First-principles data

With DFT-PBE, we obtain for trigonal CGeSi$_4$ in #156 (remark: doubtful) a density of states within about 0.2 eV of the Fermi level of 0.107 states/eV per atom.
With PW91, we obtain for hexagonal ordered Co$_2$Ge$_{0.5}$Si$_{0.5}$ in #187 a density of states within about 0.2 eV of the Fermi level of 1.047 states/eV per atom.
Calculations on monoclinic AlCu$_2$ScO$_4$ in #12 with PBEsol+U (remark: doubtful) yield a hole mass (harmonic mean over directions) of 3.687 m_e.
Calculations on tetragonal CuRbO in #139 with PBEsol+U yield a calculated smallest direct gap of 1.608 eV.